First-principles data

trigonal HgCdMgSe₃ (P3m1), Hg_Mg×, supercell size: 24 atoms, reference: pure elements by PET-OMat-S (machine-learned potential) -> formation energy 2.14 eV